Simulation summary

At the r2SCAN meta-GGA level, monoclinic InZnIrCa (space group No. 12) shows a mean atoms-in-molecules (AIM) basin volume for Ca of 14.3 Å^3, a mean atoms-in-molecules (AIM) basin volume for Ir of 27.4 Å^3, a mean atoms-in-molecules (AIM) basin volume for Zn of 18.3 Å^3 and a mean atoms-in-molecules (AIM) basin volume for In of 23.6 Å^3. According to r2SCAN meta-GGA, orthorhombic ordered Hf$_{0.5}$Zr$_{0.5}$Fe$_5$ (space group No. 47) has a mean atoms-in-molecules (AIM) basin volume for Hf of 14.8 Å^3, a mean atoms-in-molecules (AIM) basin volume for Zr of 14.7 Å^3 and a mean atoms-in-molecules (AIM) basin volume for Fe of 13.6 Å^3. At the r2SCAN+rVV10 level, YAuSnTe3 (space group Pnma) shows a mean atoms-in-molecules (AIM) basin volume for Y of 16.2 Å^3, a mean atoms-in-molecules (AIM) basin volume for Au of 25.5 Å^3, a mean atoms-in-molecules (AIM) basin volume for Sn of 25.9 Å^3 and a mean atoms-in-molecules (AIM) basin volume for Te of 36.4 Å^3. At the r2SCAN meta-GGA level, V6CoSn (space group Pm-3) shows a mean atoms-in-molecules (AIM) basin volume for V of 12.1 Å^3, a mean atoms-in-molecules (AIM) basin volume for Co of 16.5 Å^3 and a mean atoms-in-molecules (AIM) basin volume for Sn of 21.1 Å^3. According to r2SCAN meta-GGA, rhombohedral ordered LaIn$_{0.25}$Al$_{0.75}$ (space group No. 166) has a mean atoms-in-molecules (AIM) basin volume for La of 25.7 Å^3, a mean atoms-in-molecules (AIM) basin volume for In of 33.1 Å^3 and a mean atoms-in-molecules (AIM) basin volume for Al of 30.9 Å^3. At the r2SCAN meta-GGA level, monoclinic Pt$_4$PdMg (space group No. 11) shows a mean atoms-in-molecules (AIM) basin volume for Mg of 5.0 Å^3, a mean atoms-in-molecules (AIM) basin volume for Pd of 16.2 Å^3 and a mean atoms-in-molecules (AIM) basin volume for Pt of 17.6 Å^3. At the r2SCAN+rVV10 level, triclinic BiRbGe$_2$Cl$_8$ (space group No. 2) shows a mean atoms-in-molecules (AIM) basin volume for Rb of 28.2 Å^3, a mean atoms-in-molecules (AIM) basin volume for Bi of 20.6 Å^3, a mean atoms-in-molecules (AIM) basin volume for Ge of 20.6 Å^3 and a mean atoms-in-molecules (AIM) basin volume for Cl of 32.2 Å^3. According to r2SCAN meta-GGA, NiRhPt (space group Cm) has a mean atoms-in-molecules (AIM) basin volume for Ni of 10.2 Å^3, a mean atoms-in-molecules (AIM) basin volume for Rh of 13.9 Å^3 and a mean atoms-in-molecules (AIM) basin volume for Pt of 16.3 Å^3. At the r2SCAN meta-GGA level, orthorhombic antimony tetroxide (SbO$_2$) (space group No. 52) shows a mean atoms-in-molecules (AIM) basin volume for Sb of 13.2 Å^3 and a mean atoms-in-molecules (AIM) basin volume for O of 13.1 Å^3. According to r2SCAN+rVV10, monoclinic PtGeO$_4$ (space group No. 12) has a mean atoms-in-molecules (AIM) basin volume for Pt of 12.9 Å^3, a mean atoms-in-molecules (AIM) basin volume for Ge of 6.8 Å^3 and a mean atoms-in-molecules (AIM) basin volume for O of 11.8 Å^3. According to r2SCAN meta-GGA, cubic Zn$_6$RhNiSr$_2$ (space group No. 225) has a mean atoms-in-molecules (AIM) basin volume for Sr of 20.3 Å^3, a mean atoms-in-molecules (AIM) basin volume for Ni of 16.3 Å^3, a mean atoms-in-molecules (AIM) basin volume for Rh of 23.4 Å^3 and a mean atoms-in-molecules (AIM) basin volume for Zn of 21.3 Å^3. According to r2SCAN meta-GGA, monoclinic Co$_5$KS$_8$ (space group No. 12) has a mean atoms-in-molecules (AIM) basin volume for K of 20.0 Å^3, a mean atoms-in-molecules (AIM) basin volume for Co of 9.1 Å^3 and a mean atoms-in-molecules (AIM) basin volume for S of 20.0 Å^3. At the r2SCAN meta-GGA level, Y2IrCu3Ga4 (space group P-4m2) shows a mean atoms-in-molecules (AIM) basin volume for Y of 15.7 Å^3, a mean atoms-in-molecules (AIM) basin volume for Ir of 23.5 Å^3, a mean atoms-in-molecules (AIM) basin volume for Cu of 16.1 Å^3 and a mean atoms-in-molecules (AIM) basin volume for Ga of 16.5 Å^3. At the r2SCAN meta-GGA level, MoRu5Ga4 (space group P4/mmm) shows a mean atoms-in-molecules (AIM) basin volume for Mo of 13.1 Å^3, a mean atoms-in-molecules (AIM) basin volume for Ru of 16.1 Å^3 and a mean atoms-in-molecules (AIM) basin volume for Ga of 10.9 Å^3. According to r2SCAN+rVV10, rhombohedral OsKBr$_6$ (space group No. 166) has a mean atoms-in-molecules (AIM) basin volume for K of 22.8 Å^3, a mean atoms-in-molecules (AIM) basin volume for Os of 14.8 Å^3 and a mean atoms-in-molecules (AIM) basin volume for Br of 34.7 Å^3. According to r2SCAN meta-GGA, trigonal PtRaPoO$_6$ (space group No. 149) has a mean atoms-in-molecules (AIM) basin volume for Ra of 30.6 Å^3, a mean atoms-in-molecules (AIM) basin volume for Pt of 12.4 Å^3, a mean atoms-in-molecules (AIM) basin volume for Po of 13.0 Å^3 and a mean atoms-in-molecules (AIM) basin volume for O of 15.8 Å^3. At the r2SCAN meta-GGA level, monoclinic Ga$_2$ZnSr$_2$ (space group No. 12) shows a mean atoms-in-molecules (AIM) basin volume for Sr of 21.6 Å^3, a mean atoms-in-molecules (AIM) basin volume for Zn of 23.8 Å^3 and a mean atoms-in-molecules (AIM) basin volume for Ga of 32.2 Å^3. According to r2SCAN meta-GGA, rhombohedral Zr$_2$CBi (space group No. 160) has a mean atoms-in-molecules (AIM) basin volume for Zr of 14.6 Å^3, a mean atoms-in-molecules (AIM) basin volume for C of 15.5 Å^3 and a mean atoms-in-molecules (AIM) basin volume for Bi of 30.4 Å^3. According to r2SCAN meta-GGA, hexagonal Cu$_2$Yb (space group No. 194) has a mean atoms-in-molecules (AIM) basin volume for Yb of 15.9 Å^3 and a mean atoms-in-molecules (AIM) basin volume for Cu of 16.4 Å^3. According to r2SCAN meta-GGA, tetragonal PdCo$_2$Nb (space group No. 123) has a mean atoms-in-molecules (AIM) basin volume for Nb of 12.4 Å^3, a mean atoms-in-molecules (AIM) basin volume for Co of 11.9 Å^3 and a mean atoms-in-molecules (AIM) basin volume for Pd of 15.8 Å^3. At the r2SCAN meta-GGA level, tetragonal ordered RhIn$_{0.75}$Al$_{0.25}$ (space group No. 123) shows a mean atoms-in-molecules (AIM) basin volume for Rh of 18.8 Å^3, a mean atoms-in-molecules (AIM) basin volume for In of 14.8 Å^3 and a mean atoms-in-molecules (AIM) basin volume for Al of 5.6 Å^3. According to r2SCAN meta-GGA, monoclinic ZrInNiS$_3$ (space group No. 11) has a mean atoms-in-molecules (AIM) basin volume for Ni of 11.7 Å^3, a mean atoms-in-molecules (AIM) basin volume for In of 26.4 Å^3, a mean atoms-in-molecules (AIM) basin volume for Zr of 12.5 Å^3 and a mean atoms-in-molecules (AIM) basin volume for S of 25.6 Å^3. At the r2SCAN meta-GGA level, YPt4CuGa2 (space group R-3m) shows a mean atoms-in-molecules (AIM) basin volume for Y of 14.9 Å^3, a mean atoms-in-molecules (AIM) basin volume for Pt of 21.1 Å^3, a mean atoms-in-molecules (AIM) basin volume for Cu of 9.7 Å^3 and a mean atoms-in-molecules (AIM) basin volume for Ga of 11.8 Å^3. At the r2SCAN meta-GGA level, orthorhombic AgCuPd$_{14}$ (space group No. 38) shows a mean atoms-in-molecules (AIM) basin volume for Pd of 15.2 Å^3, a mean atoms-in-molecules (AIM) basin volume for Cu of 11.6 Å^3 and a mean atoms-in-molecules (AIM) basin volume for Ag of 14.8 Å^3. At the r2SCAN+rVV10 level, triclinic C$_8$H$_{12}$Cd$_2$O$_{11}$ (space group No. 2) shows a mean atoms-in-molecules (AIM) basin volume for Cd of 14.5 Å^3, a mean atoms-in-molecules (AIM) basin volume for H of 3.7 Å^3, a mean atoms-in-molecules (AIM) basin volume for C of 6.0 Å^3 and a mean atoms-in-molecules (AIM) basin volume for O of 15.9 Å^3. At the r2SCAN+U level, perovskite potassium cobalt fluoride (space group No. 221) shows a mean atoms-in-molecules (AIM) basin volume for K of 17.8 Å^3, a mean atoms-in-molecules (AIM) basin volume for Co of 8.9 Å^3 and a mean atoms-in-molecules (AIM) basin volume for F of 13.5 Å^3. At the r2SCAN meta-GGA level, orthorhombic AuGdAs$_2$ (space group No. 62) shows a mean atoms-in-molecules (AIM) basin volume for Gd of 17.1 Å^3, a mean atoms-in-molecules (AIM) basin volume for Au of 19.9 Å^3 and a mean atoms-in-molecules (AIM) basin volume for As of 23.5 Å^3. At the r2SCAN meta-GGA level, monoclinic NbHfBi$_3$O$_9$ (space group No. 4) shows a mean atoms-in-molecules (AIM) basin volume for Bi of 18.6 Å^3, a mean atoms-in-molecules (AIM) basin volume for Hf of 10.3 Å^3, a mean atoms-in-molecules (AIM) basin volume for Nb of 9.3 Å^3 and a mean atoms-in-molecules (AIM) basin volume for O of 13.7 Å^3. According to r2SCAN+rVV10, C38H36 (space group P-1) has a mean atoms-in-molecules (AIM) basin volume for C of 10.9 Å^3 and a mean atoms-in-molecules (AIM) basin volume for H of 6.9 Å^3. According to r2SCAN meta-GGA, tetragonal In$_5$MgLa$_2$ (space group No. 139) has a mean atoms-in-molecules (AIM) basin volume for La of 24.6 Å^3, a mean atoms-in-molecules (AIM) basin volume for Mg of 12.0 Å^3 and a mean atoms-in-molecules (AIM) basin volume for In of 30.7 Å^3. At the r2SCAN meta-GGA level, orthorhombic Al$_3$VTi$_2$ (space group No. 65) shows a mean atoms-in-molecules (AIM) basin volume for Ti of 12.5 Å^3, a mean atoms-in-molecules (AIM) basin volume for V of 14.9 Å^3 and a mean atoms-in-molecules (AIM) basin volume for Al of 18.0 Å^3. At the r2SCAN meta-GGA level, orthorhombic CuIrGd (space group No. 74) shows a mean atoms-in-molecules (AIM) basin volume for Gd of 16.2 Å^3, a mean atoms-in-molecules (AIM) basin volume for Ir of 21.7 Å^3 and a mean atoms-in-molecules (AIM) basin volume for Cu of 13.6 Å^3.